Computed values

When monoclinic C6H10N2S2 [C2/c] is calculated with r2SCAN+rVV10, the elastic shear modulus is 7.1 GPa, the modulus of elasticity is 18.3 GPa, the Poisson coefficient is 0.28, the mass per unit volume is 1.50 g/cc, the bulk modulus (K) is 13.4 GPa and the universal anisotropy factor AU is 0.50.